{"compound": "triclinic gadolinium iron oxide (Gd₈Fe₇O₂₄)", "space_group": "P-1, No. 2", "method": "DFT-r2SCAN", "largest atomic moment [μB]": 6.87, "magnetisation [T]": 0.77, "lead of parallel spins over the best other order [meV per magnetic atom]": -89}
{"compound": "tetragonal lithium iron aluminum oxide (Li₃FeAl₂O₆)", "space_group": "P4₃2₁2, No. 96", "method": "r²SCAN+U", "remark": "the magnetic order is undecided", "largest atomic moment [μB]": 3.80, "magnetisation [T]": 0.45, "lead of parallel spins over the best other order [meV per magnetic atom]": 0.0}